* Zr2BN(100) surface (space group Cmcm), 8.3 Å film: HSE E_vac − EF 3.51 eV
* Si2C(110) surface (space group I41/amd), 6.9 Å film: LDA E_vac − EF 5.02 eV
* V3AgS6(11-20) surface (space group R-3), 8.2 Å film: GGA-PBEsol E_vac − EF 5.64 eV
* AgCuAl(001) surface (space group P21/m), 8.2 Å film: GGA-PBEsol E_vac − EF 4.05 eV
* IrGe4(001) surface (space group Ccce), 8.5 Å film: GGA-PBEsol E_vac − EF 4.57 eV
* Ba3RhC3N3(0001) surface (space group P63/m), 8.6 Å film: r²SCAN E_vac − EF 1.93 eV
* MgTi5N6(010) surface (space group C2/m), 13.4 Å film: HSE E_vac − EF 3.15 eV
* TiNb2CN2(110) surface (space group I4/mmm), 4.3 Å film: r²SCAN+SOC E_vac − EF 2.98 eV